DFT results

1. LuPtSn in P-62m, (10-10) surface, 6.4 Å film: PBEsol calculated band gap 0.00 eV
2. niobium diselenide (NbSe2) in P-6m2, substitutional Sn impurity at the Se site (SnSe) (site 4 of 4), 1 out of 24: MS0 (remark: doubtful: it includes the strain energy of another functional's geometry) substitution energy 1.77 eV